Simulation summary

- Sn adatom on bare TiN(100): r2SCAN+rVV10 nearest-neighbour distance to N at the preferred adsorption site 2.18 Å, adsorption height at the most stable site, measured from the clean surface's topmost atom 2.05 Å, Bader charge at the lowest-energy site -0.19 e, Hirshfeld spin moment (absolute value) of the adsorbed atom at its global-minimum adsorption site 0.00 Bohr magnetons
- Si adatom on bare GaN(10-10): r2SCAN+rVV10 adatom–N bond length (shortest) at the lowest-barrier diffusion transition state 1.94 Å, adatom z coordinate at the saddle point of the easiest hop, with the clean surface's topmost atom at z = 0 1.40 Å, QTAIM (Bader) charge at the saddle point of the lowest-barrier hop 1.06 e, unsigned Hirshfeld spin moment of the adatom in the transition state for the easiest hop 0.03 Bohr magnetons